DFT results

crystal; symmetry; theory; speed of sound (shear waves, polycrystal) [km/s]; Debye temperature (elastic) [K]
orthorhombic AlNbO4; No. 60; GGA-PBEsol; 4.785; 737.3